Calculated properties

* ZnBe2Si3N6 (Pm): r²SCAN E$_{form}$ -1.18 eV/atom
* BeF2 (Pbcm): rev-vdW-DF2 E$_{form}$ -3.33 eV/atom; vs measured: BeF2 (phase not stated): formation enthalpy -1000 kJ/mol (298 K)
* MgZn$_{2}$Se$_{3}$ (#9): r²SCAN E$_{form}$ -1.05 eV/atom
* Ta$_{4}$Nb$_{2}$C$_{5}$ (#12): r²SCAN E$_{form}$ -0.71 eV/atom